First-principles data

| Crystal | System | Theory | Remark | Segregation energy relative to a substitutional site in bulk NiAl (negative = favorable segregation) [eV] |
|---|---|---|---|---|
| W substituting for Ni at the coincidence interface of NiAl(110) with O-terminated α-quartz SiO2(0001) | substituting for Ni 0.8 Å from the interface plane, one solute atom per 1.74 nm², matched at 15:8 surface cells, rotated by 30°, SiO2 strained by 2.9% and 0.8% | r2SCAN | not checked against measurements; an idealized interface, with no sites tried inside the SiO2; the partner has distorted | -0.75 |